Crystal & Symmetry & Theory & Result \\
\hline
Ba2In3Bi2 & C2/m & r2SCAN+rVV10 & elastic modulus c$_{44}$ 13.9 GPa; elastic modulus c$_{55}$ 5.2 GPa; elastic modulus c$_{66}$ 19.5 GPa; elastic modulus c$_{15}$ -2.6 GPa; elastic modulus c$_{25}$ 6.6 GPa; elastic modulus c$_{35}$ -3.1 GPa \\
Ga$_5$Co$_6$Fe & Cmmm & r²SCAN & elastic modulus c$_{44}$ 119 GPa; elastic modulus c$_{55}$ 124 GPa; elastic modulus c$_{66}$ 49.8 GPa \\
ScTa3Mn8 & Cm & r²SCAN & elastic modulus c$_{46}$ 1.1 GPa \\
Ni4Cu2Si7 & C2/m & r²SCAN & elastic modulus c$_{11}$ 244 GPa; elastic modulus c$_{12}$ 89.5 GPa; elastic modulus c$_{13}$ 114 GPa; elastic modulus c$_{22}$ 321 GPa; elastic modulus c$_{23}$ 112 GPa; elastic modulus c$_{33}$ 287 GPa \\
Y2ScAlO6 & P21/c & r²SCAN & elastic modulus c$_{44}$ 132 GPa; elastic modulus c$_{55}$ 107 GPa; elastic modulus c$_{66}$ 99.0 GPa; elastic modulus c$_{15}$ 3.2 GPa; elastic modulus c$_{25}$ 15.5 GPa; elastic modulus c$_{35}$ -21.6 GPa \\
AlZn$_2$Ni$_2$ & Imma & r²SCAN & elastic modulus c$_{11}$ 272 GPa; elastic modulus c$_{12}$ 92.6 GPa; elastic modulus c$_{13}$ 28.7 GPa; elastic modulus c$_{22}$ 220 GPa; elastic modulus c$_{23}$ 45.6 GPa; elastic modulus c$_{33}$ 180 GPa \\
Ga$_3$Se$_4$ & P$\bar{4}$3m & r2SCAN+rVV10 & elastic modulus c$_{11}$ 34.0 GPa; elastic modulus c$_{12}$ 32.8 GPa; elastic modulus c$_{44}$ 0.1 GPa \\
CsNa3P4O12·4H2O & Imm2 & r²SCAN & elastic modulus c$_{44}$ 13.3 GPa; elastic modulus c$_{55}$ 17.2 GPa; elastic modulus c$_{66}$ 19.8 GPa \\
VTi$_5$C$_5$ & C2/m & r²SCAN & elastic modulus c$_{11}$ 472 GPa; elastic modulus c$_{12}$ 111 GPa; elastic modulus c$_{13}$ 130 GPa; elastic modulus c$_{22}$ 494 GPa; elastic modulus c$_{23}$ 108 GPa; elastic modulus c$_{33}$ 459 GPa \\
Y$_3$SbP$_2$ & P$\bar{3}$m1 & r²SCAN & elastic modulus c$_{11}$ 140 GPa; elastic modulus c$_{12}$ 40.7 GPa; elastic modulus c$_{13}$ 55.9 GPa; elastic modulus c$_{33}$ 139 GPa; elastic modulus c$_{44}$ 67.7 GPa; elastic modulus c$_{14}$ 17.9 GPa \\
Pt$_2$LaSrAs$_2$ & P$\bar{3}$m1 & r²SCAN & elastic modulus c$_{11}$ 187 GPa; elastic modulus c$_{12}$ 109 GPa; elastic modulus c$_{13}$ 41.6 GPa; elastic modulus c$_{33}$ 120 GPa; elastic modulus c$_{44}$ 34.0 GPa; elastic modulus c$_{14}$ -2.5 GPa \\
YLaC$_4$ & C2/m & r²SCAN & elastic modulus c$_{11}$ 253 GPa; elastic modulus c$_{12}$ 42.2 GPa; elastic modulus c$_{13}$ 115 GPa; elastic modulus c$_{22}$ 155 GPa; elastic modulus c$_{23}$ 66.5 GPa; elastic modulus c$_{33}$ 137 GPa \\